Computed values

Crystal & Case & Functional & Remark & Result \\
\hline
T-phase (P42/nmc) HfO$_2$ (100) film with 3 layers of metal ions and vacuum on both sides & pristine surface, indexed using lattice parameters 3.6, 3.6 and 5.2 Å & LDA on r2SCAN+rVV10 geometries & not checked against measurements; the film left that phase as it relaxed, and what it became depends on the search & surface excess energy per unit area relative to the parent crystal, averaged over both sides 1.726 J/m²; relative energy with the bulk monoclinic (P21/c) phase set to zero 1435.1 meV per cation; abs(E$_{vac}$(top face) − E$_{vac}$(bottom face)) 0.00 eV \\
a free-standing (111) film of 5 cation layers cut from polar orthorhombic (Pca21) ZrO2 & polar axis c, with 6 H2O taken up on each face per 46 Å² cell & LDA on r2SCAN+rVV10 geometries & not checked against measurements; includes the effect of the field from its faces' net charge & slab energy in excess of the bulk crystal and free H$_2$O at 0 K, divided by the total area of both surfaces -1.273 J/m²; relative energy (references: bulk monoclinic P21/c and free H$_2$O, 0 K) -323.5 meV per cation \\
T-phase (P42/nmc) Hf$_{0.5}$Zr$_{0.5}$O$_2$ (100) film with 8 layers of metal ions and vacuum on both sides & indexed with a = 3.6 Å, b = 3.6 Å, c = 5.2 Å, alternating Hf/Zr planes, (1×2) surface cell, unpassivated & PBEsol on r2SCAN+rVV10 geometries & not checked against measurements; the film left that phase as it relaxed, and what it became depends on the search & surface excess energy per unit area relative to the parent crystal, averaged over both sides 1.210 J/m²; relative energy with the bulk monoclinic (P21/c) phase set to zero 456.7 meV per cation; abs(E$_{vac}$(top face) − E$_{vac}$(bottom face)) 0.00 eV \\
a free-standing (001) film of 2 cation layers cut from brookite (Pbca) TiO2 & indexed on a 9.2 × 5.4 × 5.1 Å cell, bare & HSE06 on r2SCAN+rVV10 geometries & not checked against measurements; the film left that phase as it relaxed, and what it became depends on the search & surface excess energy per unit area relative to the parent crystal, averaged over both sides 0.502 J/m²; abs(E$_{vac}$(top face) − E$_{vac}$(bottom face)) 0.00 eV \\